First-principles data

[HSE06 ΔSCF on r2SCAN+rVV10 geometries] amorphous SiO2 with a surface OH density of 4.1 nm⁻², Hf atom (in ClHf; bonded to Cl, and to 3 O of the surface) of the adsorbed product of the step O-H* + (O)2HfCl2* → (O)3HfCl* + HCl (earlier: HfCl4 binds at O-H and loses Cl as HCl, then the grafted group loses Cl as HCl to another O-H), coverage 0.69 per nm² (remark: not checked against measurements; one small patch, and a learned potential made the glass; the surface is metastable, as it has a lower form; the product may have lower forms; less sure for a transition metal in a compound): E_B(Hf 4f7/2) − E_B(Hf 4f7/2 of Hf bonded to 4 Cl in gas-phase HfCl4) = -0.99 eV
[r2SCAN+rVV10//rev-vdW-DF2] AlH2(CH2CHCH2) adsorbed on the Al/Co termination of CoAl(110) (remark: the same calculation in rev-vdW-DF2 missed its lab check; some starts fell apart, so it may be short-lived; the slab's lower magnetic state isn't used): chemisorption or physisorption energy (negative if bound) = -4.04 eV, ΔE_f (vs. Al(s), CH4(g), H2(g)) = 0.47 eV
[RPBE ΔSCF on r2SCAN+rVV10 geometries] bare Pnma-NiSi(010) (shortest cell edge along b), Si atom (in SiH2; bonded to 2 H, and to 2 Ni of the surface; one of 2 alike) of reacted Si2H6 (split into H4Si2 (on Ni) and 2 × H (on Si)), coverage 0.89 per nm² (remark: not checked against measurements; the thin slab distorts; the surface is metastable, as it has a lower form; other products may be lower): binding-energy shift ΔE_B of the Si 2p3/2 level from that of Si bound to 3 H and one Si in gaseous Si2H6 after addition of the adsorbate-free surface's work function φ = -2.80 eV
[HSE06 on r2SCAN geometries] a-In-Ga-O (cation ratio In:Ga = 1:2), O atom (bonded to 2 In and 2 Ga; 3.31 Å from the defect) at interstitial H (charge -1; as a hydroxyl; nearest metals Ga at 2.3 Å, Ga at 2.5 Å, In at 2.7 Å, Ga at 2.9 Å and In at 3.1 Å) (remark: such values missed their lab check; a learned potential made the glass; metals trap two of the electrons, and in HSE06 such forms are almost never as stable as charge +1): ¹⁷O quadrupole coupling C_Q (eQV_zz/h) = -3.18 MHz
[harmonic transition-state theory on rev-vdW-DF2] conversion of surface-bound H2 to 2 H adatoms on the Rh(111) facet with an EtCp surface density of 2.5 per nm², 1.57 nm² cell (remark: this method missed its lab check on clean surfaces' barriers; an adsorbed state may be short-lived; it may split as it lands): log10 k_fwd (s⁻¹) at 200 °C = 11.3, log10 k_fwd (s⁻¹) at 300 °C = 11.2, log10 k_fwd (s⁻¹) at 400 °C = 11.1
[collision-limit rate theory on CCSD(T)//ωB97X-D3(BJ)] vapor-phase ligand metathesis of AlF3 with AlCl3 giving AlClF2 and AlCl2F (remark: not checked against measurements; no saddle was found, and the real rate may be far lower; the pair may be trapped as a complex): upper bound on log10(k_∞/cm³ molecule⁻¹ s⁻¹) at 100 °C = -9.6, upper bound on log10(k_∞/cm³ molecule⁻¹ s⁻¹) at 200 °C = -9.5, upper bound on log10(k_∞/cm³ molecule⁻¹ s⁻¹) at 300 °C = -9.5, upper bound on log10(k_∞/cm³ molecule⁻¹ s⁻¹) at 400 °C = -9.4
[r2SCAN + Boltzmann transport] anti-post-perovskite V3PN (remark: this method missed its lab check; the mean free path is too short for Boltzmann transport to be reliable): phonon-limited electrical resistivity along a at 673 K = 152 micro-ohm cm, phonon-limited electrical resistivity along b at 673 K = 240 micro-ohm cm, c-axis phonon-limited resistivity at 673 K = 121 micro-ohm cm, ρ_ph,avg at 673 K (average over directions) = 158 micro-ohm cm
[ωB97M-V/C-PCM//B3LYP-D4] H2F3⁻ attack on a Si(OH)2F-OSiH3 cluster representing SiO2 with Si–O bond rupture in aqueous medium, 3 further explicit waters, etchant at 1 mol/L, associative path (remark: this method missed its lab check): ΔG of the reactant complex vs. separated reactants (25 °C) = 24.9 kJ/mol, relative Gibbs energy of TS1 (Si-F formation, 25 °C, separated reactants taken as zero) = 41.3 kJ/mol, ΔG(INT) vs. separated reactants (adduct, 25 °C) = 15.6 kJ/mol, ΔG(TS2, Si–O cleavage + 2 H transfers) vs. separated reactants at 25 °C = 34.5 kJ/mol, relative free energy of the product complex (PC) at 25 °C, with the sum of the isolated reactants set to zero = 11.8 kJ/mol
[CCSD(T)//ωB97X-D3(BJ)] the gas-phase dissociative ionization e⁻ + SiHFBr → SiFBr⁺ + H + 2 e⁻ (remark: not checked against measurements): minimum energy thermochemically required for the reaction at 0 K = 11.75 eV
[PBEsol on HSE06 geometries] β-gallia [C2/m, monoclinic], Ni-for-Ga substitution, charge 0, spin 1/2, on the Ga site with 6 O at a mean 2.00 Å, about C1 symmetry, nucleus: O with 3 Ga at 1.85 to 2.03 Å and 1 Ni at 2.12 Å, 2.12 Å from the atom with the most spin: isotropic ¹⁷O hyperfine constant A_iso = -48.9 MHz, ¹⁷O anisotropic HFCC A_aniso (A∥ = A_iso + 2A_aniso) = -15.6 MHz, ¹⁷O NQCC = -2.41 MHz, spin-up minus spin-down electron count in the atom's Voronoi cell = 0.095 electrons
[LAK + a wind-force scattering model] Ru [P63/mmc], jump of one solute Zn atom into a neighboring Ru vacancy, 2.7 Å jump with fractional vector 1, 1, 0 (remark: the same calculation in r2SCAN missed its lab check; its sign is often wrong in transition metals): electron-wind coefficient K = Z*_wind ρ for current along the jump (negative for a push along the electron flow) = 38 micro-ohm cm
[DD-RSH-CAM] α-arsenic(III) selenide, P in an interstitial position (remark: a lower state may be missing; a further charge may be stable; this method missed its lab check): maximum stable charge state, q_max = 3 e, lowest stable charge state q = -3 e